When ZrTiO4 [No. 11] is calculated with DFT (PBEsol), the static dielectric constant is 27.9. Experiment gives ZrTiO4 (Pbcn) a static permittivity of 42 (microwave range).